First-principles data

With MACE-MPA-0 (machine-learned potential), we obtain for Mn<sub>3</sub>Nb<sub>2</sub>Zr (space group I4/mmm, No. 139) a Hill-averaged shear modulus G<sub>H</sub> of 72.65 GPa, a VRH Young's modulus of 193.2 GPa, an elastic tensor component C<sub>11</sub> of 280.3 GPa, an elastic tensor component C<sub>12</sub> of 169.8 GPa, an elastic tensor component C<sub>13</sub> of 117.9 GPa and an elastic tensor component C<sub>33</sub> of 332.1 GPa.

With PET-OMat-S (machine-learned potential), we obtain for Fe<sub>5</sub>GeMn<sub>6</sub> (space group Immm, No. 71) a Hill-averaged shear modulus G<sub>H</sub> of 81.14 GPa, a VRH Young's modulus of 196.8 GPa, a Hill-averaged Poisson ratio of 0.213, a longitudinal acoustic velocity (polycrystalline average) of 5.200 km s⁻¹, a polycrystalline transverse sound velocity of 3.140 km s⁻¹ and a Debye temperature from elastic wave velocities of 458.4 K.

Calculations on C<sub>6</sub>Si<sub>3</sub>Ta<sub>2</sub>Ti (space group P3m1, No. 156) with PET-OMat-S (machine-learned potential) yield a Hill-averaged shear modulus G<sub>H</sub> of 79.25 GPa, a VRH Young's modulus of 208.2 GPa, an elastic tensor component C<sub>11</sub> of 335.3 GPa, an elastic tensor component C<sub>12</sub> of 100.6 GPa, an elastic tensor component C<sub>13</sub> of 110.2 GPa and an elastic tensor component C<sub>33</sub> of 367.5 GPa.

Calculations on Ag<sub>2</sub>CoNi<sub>3</sub> (space group P3m1, No. 156) with MACE-MPA-0 (machine-learned potential) yield a Hill-averaged shear modulus G<sub>H</sub> of 47.88 GPa, a VRH Young's modulus of 129.3 GPa, an elastic tensor component C<sub>11</sub> of 246.9 GPa, an elastic tensor component C<sub>12</sub> of 121.5 GPa, an elastic tensor component C<sub>13</sub> of 82.97 GPa and an elastic tensor component C<sub>33</sub> of 231.8 GPa.

With DFT (r2SCAN), we obtain for tritin tetraoxide (space group Pbam, No. 55) a Hill-averaged shear modulus G<sub>H</sub> of 20.51 GPa, a VRH Young's modulus of 53.62 GPa, a Hill-averaged Poisson ratio of 0.307, a longitudinal acoustic velocity (polycrystalline average) of 3.483 km s⁻¹ and a polycrystalline transverse sound velocity of 1.836 km s⁻¹.

Calculations on CuIrSc<sub>2</sub> (space group Fm-3m, No. 225) with PET-OMAD-S (machine-learned potential) yield a Hill-averaged shear modulus G<sub>H</sub> of 48.19 GPa, a VRH Young's modulus of 128.6 GPa, an elastic tensor component C<sub>11</sub> of 170.2 GPa, an elastic tensor component C<sub>12</sub> of 108.7 GPa, an elastic tensor component C<sub>44</sub> of 65.12 GPa and a Hill-averaged Poisson ratio of 0.334.

Calculations on HfN<sub>2</sub>Ti (space group Pmmn, No. 59) with PET-OMat-S (machine-learned potential) yield a Hill-averaged shear modulus G<sub>H</sub> of 142.6 GPa, a VRH Young's modulus of 359.6 GPa, a Hill-averaged Poisson ratio of 0.261, a longitudinal acoustic velocity (polycrystalline average) of 6.701 km s⁻¹, a polycrystalline transverse sound velocity of 3.812 km s⁻¹ and a Debye temperature from elastic wave velocities of 571.4 K.

Calculations on Au<sub>2</sub>CuIn<sub>4</sub> (space group R-3m, No. 166) with PET-OMat-S (machine-learned potential) yield a Hill-averaged shear modulus G<sub>H</sub> of 13.95 GPa, a VRH Young's modulus of 39.03 GPa, an elastic tensor component C<sub>11</sub> of 74.73 GPa, an elastic tensor component C<sub>12</sub> of 62.26 GPa, an elastic tensor component C<sub>13</sub> of 47.41 GPa and an elastic tensor component C<sub>33</sub> of 119.4 GPa.

Calculations on Pd3Zn8 (space group C2/m) with PET-OMat-S (machine-learned potential) yield a Hill-averaged shear modulus G<sub>H</sub> of 35.08 GPa, a VRH Young's modulus of 95.26 GPa, a Hill-averaged Poisson ratio of 0.357, a longitudinal acoustic velocity (polycrystalline average) of 4.248 km s⁻¹, a polycrystalline transverse sound velocity of 2.001 km s⁻¹ and a Debye temperature from elastic wave velocities of 274.9 K.

Calculations on Be2C3 (space group Pnnm) with MACE-MPA-0 (machine-learned potential) (remark: doubtful: it relaxed to a cell whose proportions differ from the given one's by over 8%) yield a Hill-averaged shear modulus G<sub>H</sub> of 76.86 GPa, a VRH Young's modulus of 194.0 GPa, a Hill-averaged Poisson ratio of 0.262, a longitudinal acoustic velocity (polycrystalline average) of 10.45 km s⁻¹, a polycrystalline transverse sound velocity of 5.932 km s⁻¹ and a Debye temperature from elastic wave velocities of 972.9 K.

Calculations on Br<sub>22</sub>C<sub>10</sub> (space group P-1, No. 2) with rVV10 (remark: doubtful: the cells may differ in a second way, such as a distortion that only some of them made, so their differences needn't come from the stated change) yield a Hill-averaged shear modulus G<sub>H</sub> of 6.49 GPa, a VRH Young's modulus of 17.12 GPa and a mean density of states in a window of roughly ±0.4 eV centred on E<sub>F</sub> of 0.147 states/eV per atom.

Calculations on Al<sub>2</sub>Ga<sub>2</sub>NP<sub>3</sub> (space group Cm, No. 8) with GFN1-xTB (tight binding) yield a Hill-averaged shear modulus G<sub>H</sub> of 38.68 GPa, a VRH Young's modulus of 98.36 GPa, a Hill-averaged Poisson ratio of 0.272, an empirical Vickers hardness estimate of 5.840 GPa, a longitudinal acoustic velocity (polycrystalline average) of 6.202 km s⁻¹ and a polycrystalline transverse sound velocity of 3.473 km s⁻¹.